Crystal	Space group	System	Method	Remark	Change in fault energy per 1% of sites, estimated for a dilute random solid solution [mJ/m²]
Au	Fm-3m	Se on Au's site at the coherent twin boundary on (111)	r²SCAN (VASP)	this method missed its lab check; a lower structure may be missing	-2.4